AgCuGeHgS₄ (I-4), at 300 K
functional: r2SCAN
frequency at 50% cumulative lattice thermal conductivity for 100 nm grains: 30 1/cm
frequency at 90% cumulative lattice thermal conductivity for 100 nm grains: 111 1/cm